First-principles data

Crystal & System & Theory & Shortest H–Cu interatomic distance [angstrom] & H solute Bader net charge [e] & Normal expansion relative to the clean grain boundary [angstrom] \\
\hline
H at the Σ = 9 (221)[1-10] symmetric tilt grain boundary in fcc Cu & solute in interstitial positions, 2.61 per nm² of boundary area & r2SCAN & 1.77 & -0.27 & 0.04 \\